Simulation summary

Compound & Space group & Case & Functional & Remark & Result \\
\hline
SrLa2O4 & Fd-3m & electrons & HSE06 with spin–orbit coupling & - & Seebeck coefficient at 300 K (doping 1e+18 per cm³) -398 μV/K; Seebeck coefficient at 300 K (doping 1e+19 per cm³) -209 μV/K; Seebeck coefficient at 300 K (doping 1e+20 per cm³) -88 μV/K; Seebeck coefficient at 300 K (doping 1e+21 per cm³) -41 μV/K \\
hexagonal chromium disilicide & - & mobile electrons & HSE06 with spin–orbit coupling & - & Seebeck coefficient at 300 K (doping 1e+18 per cm³) -624 μV/K; Seebeck coefficient at 300 K (doping 1e+19 per cm³) -426 μV/K; Seebeck coefficient at 300 K (doping 1e+20 per cm³) -234 μV/K; Seebeck coefficient at 300 K (doping 1e+21 per cm³) -84 μV/K \\
Ag2ZnSnTe3S & Cm & electrons & r2SCAN with spin–orbit coupling & The undoped crystal's own electrons and holes change the coefficient by 10 μV/K or more up to 10¹⁸ per cm³ at 300 K, up to 10¹⁹ at 600 K and up to 10²⁰ at 900 K, and the second set's often at heavier doping and lower temperature too. Those values hang on the gap, and on giving electrons and holes the same relaxation time. r2SCAN usually makes a gap too narrow. HSE06 gives these bands a gap of 0.39 eV & Seebeck coefficient at 300 K (doping 1e+18 per cm³) -83 μV/K; Seebeck coefficient at 300 K (doping 1e+19 per cm³) -120 μV/K; Seebeck coefficient at 300 K (doping 1e+20 per cm³) -63 μV/K \\
Mg2Al2Se5 & P-3m1 & mobile electrons & HSE06 with spin–orbit coupling & - & Seebeck coefficient at 300 K (doping 1e+18 per cm³) -296 μV/K; Seebeck coefficient at 300 K (doping 1e+19 per cm³) -126 μV/K; Seebeck coefficient at 300 K (doping 1e+20 per cm³) -86 μV/K; Seebeck coefficient at 300 K (doping 1e+21 per cm³) -48 μV/K \\